First-principles data

clean TiN(100), diethylzinc adsorbed on a full inhibitor layer of aniline (bound by aniline → C6H6N* + ½ H2; 4.5 per nm²), 1.78 nm² cell by rev-vdW-DF2//r2SCAN+rVV10 (remark: not checked against measurements) => molecular ΔE_ads (negative for binding) -0.38 eV